First-principles data

Experimentally, SrCl2 (Fm-3m) has a thermal conductivity of 2.11 W/(m K) (ceramic, 300 K, hot-pressed, impure, corrected for 3 vol% TiO2 opacifier).
Q: What does PBEsol give for fluorite-type SrCl2 [Fm-3m]?
A: The lowest zone-center optical phonon frequency (negative if imaginary) is 141.6 cm⁻¹, the average lattice thermal conductivity at 300 K is 2.800 W/(m K) and the orientation-averaged phonon thermal conductivity at 300 K for isotopically pure material is 2.822 W/(m K).